Calculated properties

Calculations on an O atom (in OH; bonded to H, and to 3 W of the surface) of the adsorbed product of the step H2O → OH* + H* (H2O dissociates at a bond to H) on W(110) with one threefold-site O atom per two top-layer W atoms (2×1 periodicity) (at a coverage of 0.88/nm²) with PBEsol ΔSCF on r2SCAN+rVV10 geometries (remark: not checked against measurements; the product may have lower forms) yield a work-function-corrected O 1s binding energy shift vs. O with 2 bonded H neighbours in H2O vapour (Φ of the adsorbate-free surface added) of -2.19 eV. With ωB97M-V/SMD//B3LYP-D4, we obtain for the aqueous cleavage of the Ga-O bond of Ga(OH)2(H2O)-OIn(OH)2(H2O) (a cluster model of an oxide of In, Ga, Zn or Sn, such as IGZO or ITO) by F⁻ (3 further explicit waters, etchant at 1 mol/L, a path on which the metal first binds the new group) (remark: this method missed its lab check; the metal has fewer neighbors than in many solids, so may react far more easily than its film; the metal may hold too few waters; ωB97M-V's barriers on metals are below measured ones; forms with a further bridge, which can be much lower, were left out) a gas-phase electronic energy component of the Gibbs free energy of activation at 25 °C of -10.4 kJ mol⁻¹, a continuum solvation component of the Gibbs free energy barrier at 25 °C of 40.1 kJ mol⁻¹, a zero-point correction to the Gibbs free energy barrier at 25 °C of -4.1 kJ mol⁻¹, a thermal enthalpy contribution to the Gibbs free energy of activation at 25 °C of 0.5 kJ mol⁻¹ and an entropy term (-TΔS) of the free energy barrier at 25 °C of -0.1 kJ mol⁻¹. With DD-RSH-CAM, we obtain for an argon interstitial defect (Ar_i) in α-bismuth(III) telluride (remark: a lower state may be missing; this method missed its lab check) an only stable charge state q of 0.00 e. With RPBE//rev-vdW-DF2, we obtain for Al(C2H5)I2 on the (001) face of Al/Cu-terminated η2-CuAl in the b < c < a setting (remark: the same calculation in rev-vdW-DF2 missed its lab check) an adsorbate binding energy (negative = attractive) of -1.28 eV and a formation energy ΔEf with respect to solid aluminum and gaseous CH4, HI and H2 of -1.60 eV. With HSE06 on r2SCAN geometries, we obtain for an O atom (bonded to 4 Ga; to 3 Ga without the defect; 1.74 Å from the defect) at an O vacancy (charge +2; the missing O was bonded to 3 Ga; nearest metals Ga at 1.8 Å, Ga at 2.1 Å, Ga at 2.4 Å, Ga at 2.8 Å and Ga at 3.3 Å) in non-crystalline Ga2O3 (remark: such values missed their lab check; a learned potential made the glass; the structure isn't a minimum in HSE06; includes a lasting rearrangement of the glass) a ¹⁷O quadrupole coupling C_Q (eQV_zz/h) of 3.32 MHz. Calculations on an O vacancy with added H near the interface of SiO2 on Si(001) (1.1 Å into the amorphous SiO2 from interface 1) with r2SCAN (remark: one site in one model; this method missed its lab check) yield a Si-H bond length, charge state +1 of 1.465 Å, a harmonic Si-H bond-stretching frequency, q = +1 of 2324 cm⁻¹, an anharmonic ν(Si-H), q = +1 of 2265 cm⁻¹, a harmonic Si-D stretching-mode wavenumber in the +1 charge state of 1672 cm⁻¹ and a ν_anh(Si-D), charge +1 of 1642 cm⁻¹. Calculations on an In atom (bonded to 6 O at 2.03 to 2.54 Å) in amorphous In-Ga oxide (In:Ga = 2:1) (defect-free, quenched sample 7) with r2SCAN (remark: such values missed their lab check, which had only other elements; a learned potential made the glass) yield a ¹¹⁵In nuclear quadrupole coupling constant (C_Q) of -351 MHz and an electric field gradient asymmetry parameter of 0.70. Calculations on the complex formed by oxygen replacing carbon and titanium replacing silicon (O_C–Ti_Si) in 4H-carborundum (4H polytype, charge +1, spin 1/2, on the hexagonal site of C and the quasi-cubic site of Si, about Cs symmetry, nucleus: C with 3 Si at 1.85 to 1.86 Å and 1 Ti at 2.14 Å, 2.14 Å from the atom with the most spin) with DD-PBE0 on HSE06 geometries yield an isotropic HFCC for ¹³C of -15.7 MHz, a b(¹³C) (where A∥ = a + 2b) of -0.83 MHz and a N↑ − N↓ in the atom's Voronoi cell of 0.014 electrons. Calculations on gaseous SiCl3(iPr-amd) (name: trichloro(N,N'-diisopropylacetamidinato)silane) with ωB97M-V//ωB97X-D3(BJ) yield a ΔE_relax (cation, neutral geometry → cation geometry) of -0.37 eV. Calculations on Al(N(CH3)2)2(EtCp) adsorbed on Al-terminated Ni2Al3(10-11) with rev-vdW-DF2 (remark: this method missed its lab check; an adsorbate's ring lies on the surface, and has nearly left its metal) yield an adsorbate binding energy (negative = attractive) of -3.42 eV and a formation energy ΔEf with respect to solid aluminum and gaseous CH4, NH3 and H2 of 6.90 eV. With rev-vdW-DF2//r2SCAN+rVV10, we obtain for the ligand transfer F* + TaCl5 → Cl* + TaFCl4, which hands Cl to a top Li atom (originally bonded to 5 F) on LiF(100) (surface area of 1.18 nm² per cell) (remark: r2SCAN+rVV10 missed its lab check on barriers; a higher saddle may lie on the way; a lower path may exist; the saddle may be that of another motion) an energy barrier from the adsorbed state of 0.84 eV, a saddle-point energy relative to the separated reactants of -0.25 eV, an activation energy of the reverse reaction, measured from the adsorbed products of 0.51 eV and an effective activation energy Ea,eff (largest uphill climb from any state to a later one, desorption included) of 1.18 eV. With TASK, we obtain for a Ge dangling bond (backed by two Si and one Ge) with added OH near the interface of SiO2 on relaxed Si0.5Ge0.5(001) (0.5 Å deep in Si0.5Ge0.5, measured from interface 2) (remark: one site in one model; a metastable level in HSE06; a lower structure may be missing; the passivant doesn't stay bonded at the defect; the defect moves or rebonds away from this site; its rebonding leaves an atom further out short of a bond; its depth differs with its charge; the same calculation in HSE06 missed its lab check) a (-1/-2) charge transition level above the VBM of Si0.5Ge0.5 of 0.68 eV. Calculations on a Zn atom (bonded to 4 O; 3.53 Å from the defect) at interstitial H (charge -1; as a hydroxyl; nearest metals Zn at 2.4 Å, Zn at 2.5 Å, Ga at 2.6 Å, Ga at 2.7 Å and Zn at 2.7 Å) in amorphous Ga-Zn oxide (Ga:Zn = 1:1) with r2SCAN (remark: such values missed their lab check; a learned potential made the glass; metals trap two of the electrons; includes a lasting rearrangement of the glass) yield a nuclear quadrupole coupling constant C_Q of ⁶⁷Zn of 12.7 MHz and an electric field gradient asymmetry parameter of 0.24. Calculations on isolated Cr adatom on an unsupported 1T-HfS2 monolayer with rev-vdW-DF2 (remark: depends on the cell's size; such values missed their lab check) yield a (−/2−) double acceptor level above the valence band of 1.66 eV, a (−/2−) double acceptor level below the conduction band of -0.44 eV and a vacuum-aligned ε(-1/-2) of -4.86 eV. Calculations on Al substituting for Mo at the coincidence interface of tetragonal MoSi2(110) with Ti-terminated TiN(111) (substituting on the most open Mo site, one solute atom per 0.71 nm², matched at 4:9 surface cells, rotated by 0.1°, TiN strained by 0.9% and 0.6%) with r2SCAN (remark: not checked against measurements; an idealized interface, with no sites tried inside the TiN) yield an E_seg vs. substitutional solute in bulk MoSi2 (E_seg < 0: segregation favored) of -2.09 eV. With RPBE//r2SCAN+rVV10, we obtain for the etch step *TaBr + *Br → TaBr2(g) (the Ta is an adatom, and takes Br from the terrace) on Ta(110) with 3.3 Br/nm² on the terrace (surface area of 1.23 nm² per cell) (remark: not checked against measurements; its electronic state is in doubt) a ΔE_rxn before desorption of the products of 0.34 eV and a reaction energy to the adsorbed product in its most stable configuration found of -0.36 eV. Calculations on a single Cr adatom at an A step (with a square microfacet) of Ag(111) with transition-state theory on PBEsol with r2SCAN+rVV10's prefactor (remark: the same calculation in r2SCAN+rVV10 missed its lab check on barriers; only a scale, as the barrier is under 3 kT) yield a terrace site-to-site jump frequency per path at 25 °C of 1.8e+11 s⁻¹, a terrace site-to-site jump frequency per path at 100 °C of 2.7e+11 s⁻¹, a terrace site-to-site jump frequency per path at 250 °C of 4.5e+11 s⁻¹ and a terrace site-to-site jump frequency per path at 400 °C of 5.9e+11 s⁻¹. Calculations on the recoil ejection of Cl from the surface of hydroxylated monoclinic HfO2(001), with 7.6 bridging OH per nm², then modified (added HCl: 5.7 per nm²) (kick along the outward normal to the Cl atom, which has no covalent bonds to the surface and is outermost, 1.06 nm² cell at 0 K) with r2SCAN (remark: not checked against measurements; it's an ion on the surface but leaves neutral, so this includes moving an electron) yield a vertical dissociation energy for removing a neutral chlorine atom at fixed geometry of 5.53 eV. Calculations on a Si vacancy near the interface of pseudomorphic Si0.5Ge0.5 on Si(001) (2.1 Å from interface 1 toward the Si0.5Ge0.5 interior, site neighbours 1 Ge + 3 Si, Fermi level at the valence-band edge of Si0.5Ge0.5, relative to elemental Si) with HSE06 (remark: one site in one model; not checked against measurements) yield a ΔHf (q = 0) of 3.27 eV, a ΔHf (q = -1) of 3.62 eV and a ΔHf (q = -2) of 4.28 eV. Calculations on the band of the Al-Si stretch of Si bonded to Al and three C (mixed with the motion of the slab's own bonds; 2 modes per cell) at the reacting site before the step SiMe3* → SiMe2* + Me* (earlier: SiMe3(NMe2) dissociates at its bond to NMe2) on clean Al(111) surface (in-plane cell area of 1.1 nm²) with PBEsol yield a mean internuclear distance r of the bonds taking part in the stretch of 2.532 Å. Calculations on the complex formed by boron replacing magnesium and scandium replacing magnesium (B_Mg–Sc_Mg) in MgO (magnesia) (charge -1, spin 1/2, about Cs symmetry, nucleus: O with 1 B at 1.37 Å and 5 Mg at 2.05 to 2.41 Å, 1.37 Å from the atom with the most spin) with PBEsol on HSE06 geometries yield an a_iso(¹⁷O) of -1.64 MHz, a uniaxial hyperfine constant b of the oxygen-17 nucleus (A∥ = a + 2b) of -11.9 MHz, a ¹⁷O NQCC of 2.50 MHz and a N↑ − N↓ in the atom's Voronoi cell of 0.064 electrons. Calculations on a bilayer of H-MoSTe (S-Mo-Te from the bottom) on H-MoSTe (Te-Mo-S from the bottom) midway between AbA BaB and AbA CbC stacking (sites lettered from the bottom, anions in capitals) with HSE06-D3(BJ) on r2SCAN+rVV10 geometries (remark: not checked against measurements; sensitive to the layer spacing, which this method didn't relax) yield a relative stacking energy (AbA BaB set to zero) of 17.00 meV per unit cell. With HSE06 on r2SCAN geometries, we obtain for a Zn atom (bonded to 4 O at 1.94 to 2.03 Å) in amorphous In-Ga-Zn-O (In:Ga:Zn = 2:1:2) (defect-free, melt-quenched sample 5) (remark: such values missed their lab check; a learned potential made the glass) a nuclear quadrupole coupling constant C_Q of ⁶⁷Zn of 26.4 MHz. With HSE06, we obtain for migration of the iron interstitial in tetragonal rutile stannic oxide (path: the lowest for long-range travel along one line, charge +3) (remark: the supercell may bias an open shell's anisotropy; not checked against measurements) a dE_m/dε for in-plane biaxial strain, (001) plane (ε > 0 in tension) of -31 meV/% and a strain coefficient of the migration energy under uniaxial tension along [100] of -6 meV/%.